DFT results

Within SOGGA11, Zn₂PdNiRh₂Ca₄ (Cm) is found to have a density of states within about 0.4 eV of the Fermi level of 0.570 states/eV per atom and an energy of mixing from Ca2RhPdZn and Ca2RhNiZn in the Imm2 structure of 0.514 meV/atom.
Within PBEsol, CsLiCd3O4 (Cm) (remark: without LO-TO splitting) is found to have a top optical phonon of 497 cm-1.